Ag2Al2STe3 (space group P1), P1 order with 42% unlike pairs by SevenNet-0 (machine-learned potential) → Hill shear modulus 12.22 GPa, Hill Young's modulus E_H 33.36 GPa, Γ-point frequency of the computational cell's topmost phonon branch 389.4 cm^-1, energy difference ΔE with respect to the C2 ordered configuration 6.098 meV/atom, Hill-averaged Poisson ratio 0.365, polycrystalline longitudinal elastic wave velocity v_l 3.420 km/s
CsSrSb (space group P6_3/mmc) by MACE-MPA-0 (machine-learned potential) → Hill shear modulus 16.19 GPa, Hill Young's modulus E_H 39.88 GPa, C11 49.89 GPa, C12 18.01 GPa, C13 16.08 GPa, C33 30.36 GPa
In3Al2Sb2As3 (space group Imm2) by PET-MAD-S 1.6+D3(BJ) (machine-learned potential) → Hill shear modulus 27.34 GPa, Hill Young's modulus E_H 70.62 GPa, Hill-averaged Poisson ratio 0.291, empirically estimated Vickers hardness 4.128 GPa, polycrystalline longitudinal elastic wave velocity v_l 4.259 km/s, polycrystalline transverse sound velocity 2.310 km/s
Sr2RuAlO6 (space group Fm-3m) by MACE-MPA-0 (machine-learned potential) (remark: not the ground state) → Hill shear modulus 82.09 GPa, Hill Young's modulus E_H 209.8 GPa, C11 250.1 GPa, C12 110.8 GPa, C44 91.60 GPa, Hill-averaged Poisson ratio 0.278
VMoPd10 (space group C2/m) by PET-OMat-S (machine-learned potential) → Hill shear modulus 73.51 GPa, Hill Young's modulus E_H 193.6 GPa, Hill-averaged Poisson ratio 0.317, polycrystalline longitudinal elastic wave velocity v_l 4.964 km/s, polycrystalline transverse sound velocity 2.570 km/s, Debye temperature (elastic) 346.9 K
CaIn2Bi2 (space group P6_3/mmc) by r2SCAN meta-GGA → Hill shear modulus 20.04 GPa, Hill Young's modulus E_H 50.79 GPa, C11 65.87 GPa, C12 23.04 GPa, C13 22.53 GPa, C33 60.15 GPa
WPt4Ag3 (space group I4/mmm) by PET-OMat-S (machine-learned potential) → Hill shear modulus 59.14 GPa, Hill Young's modulus E_H 159.0 GPa, C11 228.5 GPa, C12 146.2 GPa, C13 140.9 GPa, C33 221.2 GPa
BiSbTe (space group Pnma) by r2SCAN meta-GGA → Hill shear modulus 14.38 GPa, Hill Young's modulus E_H 35.09 GPa, Hill-averaged Poisson ratio 0.220, polycrystalline longitudinal elastic wave velocity v_l 2.340 km/s, polycrystalline transverse sound velocity 1.402 km/s
EuCd (space group Pnma) by PET-OMat-S (machine-learned potential) → Hill shear modulus 8.63 GPa, Hill Young's modulus E_H 23.29 GPa, Hill-averaged Poisson ratio 0.349, polycrystalline longitudinal elastic wave velocity v_l 2.342 km/s, polycrystalline transverse sound velocity 1.129 km/s, Debye temperature (elastic) 118.5 K
Nb4Zn (space group Fmmm) by MACE-MPA-0 (machine-learned potential) → Hill shear modulus 41.04 GPa, Hill Young's modulus E_H 113.7 GPa, Hill-averaged Poisson ratio 0.385, polycrystalline longitudinal elastic wave velocity v_l 5.146 km/s, polycrystalline transverse sound velocity 2.223 km/s, Debye temperature (elastic) 288.1 K
ScAgIn2 (space group Pm-3m) by MACE-MPA-0 (machine-learned potential) → Hill shear modulus 11.09 GPa, Hill Young's modulus E_H 31.15 GPa, Γ-point frequency of the computational cell's topmost phonon branch 175.6 cm^-1, energy difference ΔE with respect to the Fm-3m ordered configuration -6.307 meV/atom, Hill-averaged Poisson ratio 0.405
Ni4InSn2Sb (space group Pmm2) by PET-OMat-S (machine-learned potential) → Hill shear modulus 36.74 GPa, Hill Young's modulus E_H 98.71 GPa, Hill-averaged Poisson ratio 0.343, polycrystalline longitudinal elastic wave velocity v_l 4.178 km/s, polycrystalline transverse sound velocity 2.041 km/s, Debye temperature (elastic) 267.1 K